Calculated properties

formula; symmetry; method; formation enthalpy [eV per atom]
HfAu; P4/nmm; r2SCAN; -0.58